Computed values

hybrid DFT (HSE06) gives the (001) surface of SrAu3Sn3 in Pmmn (9.5 Å film) a computed bandgap energy of 0.00 eV.
DFT (PBEsol) gives Zr2CoSi2 in C2/m, no. 12 a computed bandgap energy of 0.00 eV.